Computed values

We ran r²SCAN+rVV10 on Rb$_{3}$Pm$_{2}$ScTe$_{6}$ (C2/m, #12) and found that its electron effective mass m$_{e}$* at 2° from the (001) normal is 0.88 m0 and its electron effective mass perpendicular to that direction is 0.50 m0. We ran r²SCAN+U on MnSO$_{3}$ (P2$_{1}$/c, #14) and found that its first-neighbor distance r(S–O) is 1.54 Å and its first-neighbor distance r(Mn–O) is 2.15 Å.